At the HSEsol level, Ta6C5 [C2/m] shows a mean density of states in a window of roughly ±0.4 eV centred on EF of 0.266 states/eV per atom.
According to SCAN, S2ScY [Cm, No. 8] has a mean density of states in a window of roughly ±0.4 eV centred on EF of 0.319 states/eV per atom.
At the r2SCAN+D3(BJ) level, Hf3SnSe6Te2 [P2/m] shows a mean density of states in a window of roughly ±0.4 eV centred on EF of 0.149 states/eV per atom.
According to HSE06, CuGe2Sb3 [Cm, No. 8] has a mean density of states in a window of roughly ±0.4 eV centred on EF of 0.104 states/eV per atom.